Calculated properties

Within r2SCAN meta-GGA, Ag5Au3 in Pmm2, no. 25 is found to have a volume of 17.4 Å³ per atom. Within rVV10, Cu2SnBr6 in R-3, no. 148 is found to have a volume of 27.8 Å³ per atom. Within r2SCAN meta-GGA, Sr2Mg2ZnAu3Ga4 in Cm, no. 8 is found to have a volume of 21.2 Å³ per atom. FrLi3S2 in P-3m1, no. 164 was studied in r2SCAN meta-GGA, where its volume equals 33.0 Å³ per atom.